DFT results

Compound; Symmetry; Case; Functional; Remark; Result
zinc-blende GaP; F-43m; Cd on Ga's site next to interstitial H; HSE06; -; "net spin moment (charge 0) 0 μB; net spin moment (charge -2) 0 μB"
hexagonal V4CP2; P-62m, hexagonal; neutral vacancy on the C sublattice, carbon-rich environment; r2SCAN; -; defect formation energy 1.83 eV
(0 1 0) monoclinic AlAgSeS surface; Cc, monoclinic; outermost layer AgSe, subsurface Al, from the bulk band edges; r2SCAN; -; ionization potential 6.13 eV
GdTi0.125Ga0.875O3; Pnma; random alloy; HSE06; -; theoretical band gap 2.47 eV
(1 0 0) tetragonal Pt8Mn surface; I4/mmm, tetragonal; outermost layer 3 Pt, subsurface 3 Pt and, on the other side, outermost layer MnPt2, subsurface 3 Pt; r2SCAN; -; "mean surface energy 2.11 J/m²; mean tensile surface stress averaged over directions 1.6 N/m"
(0001) trigonal Al2SrSi2 surface; P-3m1, trigonal; outermost layer half a plane of Sr, subsurface Si; r2SCAN; -; surface energy 1.05 J/m²
Sr2TeF2; I4/mmm; Te on F's site; r2SCAN with HSE06 band edges; -; emission width at 300 K (electron capture at charge 0) 0.48 eV
β-trisilicon tetranitride; -; H in an interstitial position next to an O-for-N substitution; PBE0; the host may rearrange around O_N–H_i(0); "transition level above valence band (+2/0) 1.97 eV; transition level above valence band (0/-2) 5.70 eV"
burpalite (ZrCaNa2Si2O7F2); -; H in an interstitial position, at the defect's most favorable μ limit; r2SCAN with HSE06 band edges; -; "formation energy with Fermi level at valence band top (charge +1) -2.53 eV; formation energy with Fermi level at valence band top (charge -1) 6.49 eV"
(0 1 0) orthorhombic Zr4N surface; Cmce, orthorhombic; outermost layer Zr, subsurface Zr and N; r2SCAN; -; work function 3.35 eV
tetragonal mercury diiodide; P42/nmc, tetragonal; -; HSE06; -; theoretical layer band gap 2.87 eV
ScMg5In2; Amm2; (001) surface, ending in 2 Mg over MgIn and, on the other side, ending in 2 Mg over In; r2SCAN; -; "mean surface energy 0.75 J/m²; mean tensile surface stress averaged over directions 1.0 N/m"
Ba3Hf2S7; Cmmm; -; r2SCAN+rVV10; -; volume 25.7 Å³ per atom
Sr3Ir4Sn4; I-43m; (211) surface, ending in SrIrSn over 2 Ir; r2SCAN; -; work function 2.92 eV
trigonal AlGaCu2O4; P-3m1, trigonal; Ho-for-Cu substitution, at the defect's most favorable μ limit; r2SCAN with HSE06 band edges; further charges may be stable; "formation energy with Fermi level at valence band top (charge +2) 2.42 eV; formation energy with Fermi level at valence band top (charge +1) 4.91 eV; formation energy with Fermi level at valence band top (charge 0) 7.46 eV"
(0 0 1) T′-phase neodymium copper oxide surface; -; outermost layer half a plane of CuO2, subsurface Nd; r2SCAN; 4f moments left out; moment within spheres of topmost atoms (Cu) 0.43 μB
Ag0.875Cu0.125GaSe2; I-42d, tetragonal; random solid solution; r2SCAN; -; volume 24.5 Å³ per atom
hexagonal AgLa3SiSe7; P63, hexagonal; self-trapped electron polaron; r2SCAN; no self-trapped carrier was found; trapping energy 0.00 eV
(1 1 0) α-Ga5Fe6 surface; -; outermost layer Ga, subsurface Fe; r2SCAN; -; work function 4.25 eV
(1 0 0) cubic MgBa2SeO6 surface; Fm-3m, cubic; outermost layer O, subsurface 2 Ba, from the bulk band edges; HSE06; -; ionization potential 4.44 eV
In6IrO12; R-3; (10-11) surface, ending in InO2 over In, from the bulk band edges; HSE06; -; electron affinity 5.48 eV
monoclinic hafnium(IV) oxide; -; W-for-Hf substitution next to a C-for-O substitution; r2SCAN; "the host may rearrange around C_O–W_Hf(+4); C_O–W_Hf can rearrange into a lower defect"; binding energy (positive if they attract) (C_O(+3) + W_Hf(+1) → C_O–W_Hf(+4)) 0.40 eV
monoclinic BiSb7Te12; C2/m, monoclinic; H in an interstitial position; DD-RSH-CAM; further charges may be stable; "transition level above valence band (+1/-1) 0.31 eV; transition level below conduction band (+1/-1) 0.02 eV"
(0001) hexagonal SnPdU surface; P63/mmc, hexagonal; outermost layer half a plane of U, subsurface PdSn; r2SCAN; -; tensile surface stress averaged over directions 1.8 N/m
alpha-quartz silicon(IV) oxide; -; Mg-for-Si substitution next to a C-for-O substitution; HSE06; "C_O–Mg_Si(-4) may not be converged; shallow levels aren't counted"; lowest stable charge -4 e
BeGeN2; I-42d; (101) surface, ending in half a plane of N over Be; r2SCAN; -; outer atoms move out from slab middle (N) -0.04 Å
monoclinic Cd2K3SbO6; C2/m, monoclinic; Mn-for-Sb substitution; HSE06; -; "transition level above valence band (+1/0) 0.45 eV; transition level below conduction band (+1/0) 2.88 eV; transition level above valence band (0/-1) 0.93 eV; transition level below conduction band (0/-1) 2.40 eV"
(1 0 3) tetragonal Ca2Sr2P2O surface; I4/mmm, tetragonal; outermost layer half a plane of Sr2Ca, subsurface P; r2SCAN; -; "empty surface states below conduction bottom 0.64 eV; tensile surface stress averaged over directions 0.2 N/m"
trigonal ZnMgSrF6; P-31c, trigonal; O-for-F substitution; r2SCAN with HSE06 band edges; -; "unpaired electrons (charge +1) 2; unpaired electrons (charge 0) 1; unpaired electrons (charge -1) 0.00"
tetragonal GaCd2AgSe4; I-42m, tetragonal; vacancy on the Ag sublattice; r2SCAN+rVV10 with HSE06 band edges; -; "transition level above valence band (0/-1) 0.07 eV; transition level below conduction band (0/-1) 1.38 eV"
(1 0 1) tetragonal lanthanum orthoniobate surface; -; outermost layer LaO, subsurface O; r2SCAN; -; "outer atoms move out from slab middle (O) 0.11 Å; outer atoms move out from slab middle (La) -0.23 Å"
Cu2Cd0.5Mn0.5SiS4; Pmn21, orthorhombic; random solid solution; r2SCAN; -; energy of formation -0.68 eV per atom